SiO2 on Si0.75Ge0.25(001) strained to Si, O atom (bonded to 2 Si at 1.65 to 1.66 Å with an angle of 147°; 2.5 Å from the defect's centre; 1.2 Å into the amorphous SiO2 from the interface) at a Si dangling bond (backed by two Si and one Ge, a model of the Pb1 centre) with added OH (charge 0; 0.2 Å into the amorphous SiO2 from the interface) in a stack by r²SCAN ΔSCF on HSE06 geometries (remark: atoms' shifts narrowly missed their lab check; one small model of the interface; the alloy is an ordered stand-in) -> ΔE_B(O 1s) relative to the same atom in the defect-free system 0.39 eV
ZB GaAs, antisite As on the Ga sublattice adjacent to a Be atom occupying a Ga lattice site (AsGa–BeGa), charge 0, spin 1/2, about Cs symmetry, nucleus: As with 4 As at 2.52 to 2.58 Å, part of the defect, 2.58 Å from the atom with the most spin by DD-PBE0 on HSE06 geometries -> C_Q(⁷⁵As) -18.0 MHz, atomic spin population (Voronoi partitioning) 0.065 electrons
trimethylsilylated α-cristobalite SiO2(101) (2.4 OSiMe3/nm², 2.4 OH/nm²), C atom (in a molecule with no bond to the surface; bonded to 2 H, N and C) of intact adsorbed BuNH2, coverage = 0.61/nm2 by HSE06 ΔSCF on r²SCAN+rVV10 geometries (remark: its lab check passed, but had no case like this; one of several forms of this termination) -> E_B(C 1s) (adsorbate-free surface E_vac = 0, calibrated to one experimental line) 290.55 eV
wurtzite GaN in P6_3mc, No. 186, As atom occupying a N lattice site adjacent to F at an interstitial site (As_N–F_i), charge 0, spin 1/2, about Cs symmetry, nucleus: Ga with 3 N at 1.93 to 1.94 Å and 1 As at 2.30 Å, 2.3 Å from the atom with the most spin, mean of 2 alike by DD-PBE0 on HSE06 geometries (remark: this charge is never the stable one) -> ⁶⁹Ga quadrupolar coupling constant C_Q 12.4 MHz, atomic spin population (Voronoi partitioning) 0.006 electrons
the reaction CH3CHOH* → CH3CHO* + H* on Ni(111) by harmonic transition-state theory on rev-vdW-DF2 (remark: this method missed its lab check on barriers) -> log10 of the rate constant of the forward reaction in s⁻¹ at 200 °C 8.1, log10 of the rate constant of the forward reaction in s⁻¹ at 300 °C 9.0, log10 of the rate constant of the forward reaction in s⁻¹ at 400 °C 9.7, log10 of the site-normalized backward rate constant in s⁻¹ at unit coverages, 300 °C 3.9
unpassivated β-Ga2O3 (010) surface, etch step *GaF + HF(g) → *GaF-F + H (on 1 O), where F is shared with Ga (HF splitting its H-F bond; once the site has reacted with 1 HF), simulation box with 1.37 nm² in-plane area by rev-vdW-DF2//r²SCAN+rVV10 (remark: not checked against measurements; a barrierless path may exist; a higher saddle may lie on the way; a lower path may exist; a surface atom is also pulled from its site; the molecule first splits at other atoms; the saddle covers only a later part of the step; the surface is metastable, as it has a lower form) -> activation energy barrier with the start of the path taken as zero 0.58 eV, E(TS) − E(separated reactants) -0.88 eV
CCCHCC adsorbed on (110)-oriented, Al/Co-terminated CoAl after prior adsorption of 4.4 O atoms per nm², slab area 0.91 × 10⁻¹⁴ cm² per cell by optB88-vdW//rev-vdW-DF2 (remark: the same calculation in rev-vdW-DF2 missed its lab check on clean surfaces; the layer rearranges into a lower form than its reference) -> reaction energy of formation from gaseous CH4 and gaseous H2 7.00 eV, change in adsorption energy relative to the clean surface (positive = weaker binding) -0.04 eV
corundum (Al2O3), Ta atom occupying an Al lattice site (TaAl), charge 0, spin 1, about C3 symmetry, nucleus: Al with 6 O at 1.84 to 1.97 Å, 2.85 Å from the atom with the most spin, mean of 3 alike by r²SCAN on HSE06 geometries -> ²⁷Al quadrupolar coupling constant -2.08 MHz, atomic spin population (Voronoi partitioning) 0.006 electrons
H interstitial adjacent to the In-terminated InP(001)/Al2O3 interface, 6.1 Å into the InP from interface 2, the lower cation-terminated (001) face of InP against Al2O3, bonded to 1 P at charge +1, bonded to 1 In at charge -1, Fermi level at the VBM of InP, against H2 molecules by HISS (remark: one site in one model; not checked against measurements) -> formation energy of the defect with charge q = +1 -0.09 eV, formation energy of the defect with charge q = 0 1.70 eV
the gas-phase dissociative electron attachment e⁻ + TiH(vinyl)3 → Ti(vinyl)3 + H⁻ by ωB97M-V//ωB97X-D3(BJ) (remark: not checked against measurements) -> thermodynamic energy threshold E_thr at 0 K 1.59 eV
amorphous oxide with a metal composition of In:Ga:Zn = 1:4:1, hydroxyl's O at interstitial H (charge +1) by LAK with a full core hole on r²SCAN geometries (remark: such values missed their lab check; a learned potential made the glass; some sites include a lasting rearrangement of the glass) -> 1-sigma spread of the intensity-weighted mean energy of the O K-edge absorption over 32 sites 0.32 eV, normalized first moment of the O K-edge absorption spectrum over 528–548 eV (1 eV broadening, calibrated to the measured ZnO peak, 7-site average for O bound to 2 Ga) 539.61 eV, O K-edge XAS centroid (528–548 eV, 1 eV broadening, calibrated to the measured ZnO peak), averaged over the 6 sites bonded to 1 Ga and 1 Zn 539.56 eV, O K-edge XAS centroid (528–548 eV, 1 eV broadening, calibrated to the measured ZnO peak), averaged over the 6 sites bonded to 1 In and 1 Ga 539.40 eV, O K-edge XAS centroid (528–548 eV, 1 eV broadening, calibrated to the measured ZnO peak), averaged over the 3 sites bonded to 1 In and 2 Ga 539.69 eV, center of gravity of the O K-edge absorption from 528 to 548 eV (mean of the 4 sites coordinated to 1 In, 1 Ga and 1 Zn, with 1 eV broadening, energy scale calibrated to the measured ZnO peak) 539.52 eV
O_i near the a-HfO2/a-In2O3 interface, 1.0 Å into the amorphous In2O3 from interface 1, bonded to 1 Hf + 2 In at charge +2, bonded to 2 Hf + 2 In at charge -2, Fermi level at the VBM of amorphous In2O3, against O2 molecules by HISS (remark: one site in one model; the defect moves or rebonds away from this site; not checked against measurements) -> formation energy of the defect with charge q = +2 -2.75 eV
Ti substituting for Si at the coincidence interface of Si-terminated CoSi2(111) with two sheets of graphene, one solute atom per 1.10 nm², matched at 3:7 surface cells, rotated by 10.9°, graphene strained by 0.1% and 0.1% by RPBE+D4 (remark: the same calculation in r2SCAN missed its lab check; an idealized interface, with no sites tried inside the graphene) -> Rice-Wang change in work of separation per solute atom, solute on the CoSi2 fracture surface (negative if embrittling) 0.03 eV
product complex of the gas-phase abstraction V(N(CH3)2)4 + OH → V(CH3NCH2)(N(CH3)2)3 + H2O, triplet spin state by ωB97X-D3(BJ) -> entropy relative to the separated reactants at 298 K and 1 bar -118.0 J/(mol K), net Hirshfeld charge on the first reactant moiety 0.22 e, N_α − N_β on the first reactant fragment 2.00
cubic C in Fd-3m, No. 227, substitutional Al atom adjacent to a substitutional N atom (AlC–NC), charge -1, spin 1/2, about Cs symmetry, nucleus: C with 4 C at 1.53 to 1.55 Å, 2.35 Å from the atom with the most spin, mean of 2 alike by HSE06 -> ¹³C Fermi contact term a 40.0 MHz, ¹³C anisotropic hyperfine parameter b (A∥ = a + 2b) 3.00 MHz, atomic spin population (Voronoi partitioning) 0.030 electrons, integrated s spin density inside the atomic PAW sphere 0.006 electrons, PAW-sphere p spin population of the atom 0.014 electrons
inward H diffusion at Al-terminated θ-CuAl2(001), most weakly bound atom of a 9.6 atoms/nm² H adlayer (7 per cell), the rest remaining adsorbed, from its most stable subsurface site within 2.15 Å of the surface to its most stable site at a depth of 2.15–5 Å by RPBE on rescaled rev-vdW-DF2 geometries (remark: not checked against measurements; a lower minimum on the outer side makes the barrier from there higher; the saddle leads to a state with another adatom moved; not the effective barrier, as the route passes a lower minimum that would trap the atom) -> energy of the saddle point relative to the starting site, without zero-point energy 0.47 eV
an O vacancy near the interface of amorphous Al2O3 on β-Ga2O3(-201), 5.0 Å into the amorphous Al2O3 from interface 1, at a site bonded to 3 Al by HISS (remark: one site in one model; a metastable level in HSE06; the same calculation in HSE06 missed its lab check) -> ε(+1/0) above the β-Ga2O3 valence band maximum 4.82 eV
free-standing (001) slab of antipolar orthorhombic (Pbca) Hf0.5Zr0.5O2 with 6 cation layers, indices on a 10.0×5.2×5.1 Å cell, alternating Hf and Zr planes, no adsorbates, 2 Gd substituting Hf plus 1 O vacancy per 53 Å² supercell, dopants in the mid-film layers by r²SCAN+rVV10 (remark: not checked against measurements; the doped film is only metastable) -> dopant-induced mean bond-vector change of cation layer 1 (counted from each surface and averaged over both faces) 0.22 Å, dopant-induced mean bond-vector change of cation layer 2 (counted from each surface and averaged over both faces) 0.20 Å, dopant-induced mean bond-vector change of cation layer 3 (counted from each surface and averaged over both faces) 0.29 Å
initially clean Al(111) surface with F at a coverage of 10.9 × 10¹⁴ cm⁻², recoil ejection of AlF from the surface, AlF given 8.323 eV along the outward surface normal as one unit, bound by 4 Al-F bonds, Al 1.55 Å beneath the top atom, 0.83 nm² cell, T = 0 K, one MD run, leaving fragment counted as the kicked atoms and any ligands that stayed on them, without those that detached by r²SCAN molecular dynamics -> inward force on the departing fragment at 152.04 fs -1.93 eV/Å, inward force on the departing fragment at 194.54 fs -1.16 eV/Å
amorphous In-Ga-Zn oxide (In:Ga:Zn = 2:1:3), In atom (bonded to 6 O at 2.06 to 2.63 Å), defect-free, quenched sample 3 by r²SCAN with semicore states (remark: such values missed their lab check, which had only other elements; a learned potential made the glass; the sign means little, as η is near 1) -> C_Q(¹¹⁵In) 349 MHz
ferroelectric orthorhombic HfO2, Si atom occupying a Hf lattice site adjacent to an Y atom occupying a Hf lattice site (SiHf–YHf), charge 0, spin 1/2, about C1 symmetry, nucleus: Si with 4 O at 1.67 to 1.71 Å, part of the defect, 2.77 Å from the atom with the most spin by PBEsol on HSE06 geometries (remark: a lower, rearranged state exists; the electron may be partly the host's own) -> atomic spin population (Voronoi partitioning) -0.001 electrons
hexagonal Ta2AlC in P6_3/mmc, No. 194, V_Al–N complex, 3 Al and 2 Ta around the nitrogen atom by r²SCAN -> q_Bader(N) -2.27 e, N Bader volume 13.4 Å³
bare Cu(111), one impact of a neutral 50 eV Ar atom, incident at 75° from the normal, on a line that passes 1.68 Å from Cu at the top and 0.98 Å from Cu at the top, slab at 0 K, at the moment of the greatest force on the projectile by r²SCAN molecular dynamics (remark: one trajectory, not a mean) -> force experienced by the projectile 15.6 eV/Å, distance between the projectile and the nearest Cu atom 1.72 Å, projectile depth below the topmost host atom (negative if above) -1.65 Å, kinetic energy E_kin of the bombarding particle 44.76 eV
conversion of surface-bound CH3OH to surface-bound CH2OH and one H adatom on Mo(110) with acac preadsorbed at an areal density of 2.3 nm⁻², 1.75 nm² cell, acac: acetylacetonate by r²SCAN+rVV10//rev-vdW-DF2 (remark: the same calculation in rev-vdW-DF2 missed its lab check on clean surfaces' barriers; the layer has a lower arrangement that the search missed; the barrier may be too high, as the path starts above the reactants' lowest state) -> E_TS − E_IS, with the adsorbed reactant as initial state 1.13 eV, E_a of the reverse step, with the products adsorbed apart as the reference 1.49 eV